Calculated properties

gas-phase Rh(CH2CHCH2)3 + GeH4 ligand-exchange product complex before dissociation into RhH(CH2CHCH2)2 and GeH3CH2CHCH2, in the singlet electronic state / ωB97M-V//ωB97X-D3(BJ) (remark: not checked against measurements) / relative enthalpy ΔH at 298 K (isolated reactants taken as zero) -9.1 kJ mol⁻¹
the reaction MoCl5* → MoCl4* + Cl* on Mo(321) precovered with 7.2 Cl per nm², 1.11 nm² cell / harmonic transition-state theory on rev-vdW-DF2 (remark: this method missed its lab check on clean surfaces' barriers; the layer rearranges into a higher form than its reference, and a lower one may exist; the barrier may be too high, as the path starts above the reactants' lowest state; no saddle was found on the path) / log10 k_fwd (s⁻¹) at 200 °C 9.9 / log10 k_fwd (s⁻¹) at 300 °C 10.5 / log10 k_fwd (s⁻¹) at 400 °C 10.9
pristine In0.5Ga0.5As (110) facet, As atom (bonded to 3 H, and to Ga of the surface) of intact adsorbed AsH3, areal coverage of 0.69 per square nanometer / HSE06 ΔSCF on r2SCAN+rVV10 geometries (remark: its lab check passed, but had no case like this; the alloy is an ordered stand-in) / As 3d5/2 binding energy shift relative to the substrate peak 2.50 eV
In_6 adsorbed on pristine β-Mo2N(001), best structure from the search, no reaction with the substrate / r2SCAN+rVV10 (remark: this method missed its lab check; a larger cell may hold a lower, longer shape; the slab's magnetism may be an artefact) / E_b/n relative to isolated adatoms (positive = attractive) 0.13 eV / ΔE for detaching one adatom to infinite separation on the surface 0.03 eV / energy released per atom on forming the adsorbed cluster from free gas-phase atoms (positive if exothermic) 3.27 eV / E_4 + E_2 − E_N (adsorbed clusters, N the total number of atoms) 0.19 eV / E_3 + E_3 − E_N (adsorbed clusters, N the total number of atoms) 0.00 eV
GaN (10-10) surface, bare before adsorption, with 4.1 × 10¹⁴ H atoms/cm² adsorbed, lateral cell area of 0.99 nm² / r2SCAN+rVV10 / vacuum-referenced VBM of the slab's upper half -5.91 eV / lowest unoccupied eigenvalue of the upper half of the slab, aligned to the vacuum level -3.73 eV
amorphous multicomponent oxide with In, Ga and Zn cations in a mole ratio of 1:3:6, O atom (bonded to 2 Ga and 2 Zn; 3.52 Å from the defect) at an O vacancy holding two H (charge +2; as one H on metal and a hydroxyl; the missing O was bonded to 1 Ga and 3 Zn; nearest metals Ga at 1.6 Å, Zn at 2.1 Å, Zn at 2.1 Å, Zn at 2.6 Å and In at 3.4 Å) / DFT-r2SCAN (remark: not checked against measurements; a learned potential made the glass; without the cell's charged background, about 0.2 eV higher per unit of positive charge; with the core hole its sign may differ) / O 1s XPS binding energy shift (initial-state approximation) referenced to the mean of all O sites in the defect-free film 1.09 eV / initial-state chemical shift of the O 1s XPS binding energy from the same atom's defect-free value -0.03 eV
HfZrO4 (space group Pc, monoclinic), Ta-vacancy pair (Ta_Hf–V_Hf), -1 charge state, polar o-phase, Hf and Zr ordered on alternate (001) planes / DFT-r2SCAN (remark: such values missed their lab check, which had only other elements) / initial-state Zr 3d core-level shift ΔE_B with respect to the perfect crystal for the atom at 3.2 Å from the defect centre -0.29 eV / initial-state Zr 3d core-level shift ΔE_B with respect to the perfect crystal for the atom at 4.9 Å from the defect centre -0.42 eV
the reaction Cu(P(CH3)3)(Cp)* → Cu(P(CH3)3)* + (Cp)* on Al-terminated θ-CuAl2(001) precovered with 6.6 CH3 per nm², 1.83 nm² cell / optB88-vdW//rev-vdW-DF2 (remark: the same calculation in rev-vdW-DF2 missed its lab check on clean surfaces' barriers; the saddle has no imaginary mode on a rigid slab; the surface itself rearranges; the layer rearranges into a higher form than its reference, and a lower one may exist; it binds differently on the clean surface) / ΔE_TS relative to the clean surface (gas-phase reference for both) 1.65 eV
rhombohedral LaAlO3 (space group R-3c, rhombohedral), Mg-H pair (Mg_Al–H_i), charge 0, C1 symmetry, local vibrational mode: the 2nd highest of 4, a bend or wag of H across its bond to O / DFT-r2SCAN (remark: may depend on the cell's size and k-points) / harmonic vibrational frequency 1294 cm^-1 / harmonic frequency with the defect's H replaced by D 940 cm^-1
bilayer of GaSe-type Ga2SSe (S-Ga-Ga-Se from the bottom) on SnS2 in AbC CaaC stacking, site order bottom to top, uppercase = anion, coherently strained layers / optB86b-vdW (remark: not checked against measurements) / electrostatic potential of the top vacuum region relative to the bottom one 285.1 mV
the reactant complex of the gas-phase ligand exchange ScHBr2 + BH3 → ScH2Br + BH2Br, singlet / PW6B95-D3(BJ)//ωB97X-D3(BJ) (remark: not checked against measurements) / relative enthalpy ΔH at 298 K (isolated reactants taken as zero) -249.0 kJ mol⁻¹
aqueous cleavage of the Si-N bond of Si(OSiH3)(NH2)2-NHSiH3 (a cluster model of silicon oxynitride) by HO2⁻ (keeping its O-O bond), 3 extra explicit H2O, [etchant] = 1 M, associative pathway / LC-ωPBE-D3(BJ)/SMD//B3LYP-D4 (remark: this method missed its lab check; the change with temperature is unreliable; ωB97M-V's Si-N barriers are far below those from measured etch rates) / decadic logarithm of the Eyring–Polanyi rate per bond in s⁻¹ at 80 °C with etchant at 1 mol dm⁻³ 3.6